{"compound": "wurtzite gallium mononitride", "system": "gallium-site boron, charge +1, spin 1/2, about C3v symmetry, nucleus: Ga with 4 N at 1.95 Å, 4.35 Å from the atom with the most spin, mean of 6 alike", "method": "DD-PBE0 on HSE06 geometries", "nuclear quadrupole coupling constant (NQCC) of gallium-69 [MHz]": 1.39, "spin density integrated over the atom's Voronoi cell [electrons]": 0.001}